First-principles data

Pt2NiGe2 [Amm2] (at a pressure of 2.5 GPa) was studied in PBEsol, where its atomic volume equals 14.9 Å³/atom.
In4P2AsSb [Pm] was studied in r²SCAN, where its atomic volume equals 28.7 Å³/atom.
Within PBEsol, CdSiSb2 [P4/mmm] is found to have an atomic volume of 22.7 Å³/atom.
Mg7Li [P-6m2] ((0001) biaxial strain, ε = -1.5%) was studied in PET-MAD-S 1.6 (machine-learned potential), where its atomic volume equals 21.7 Å³/atom.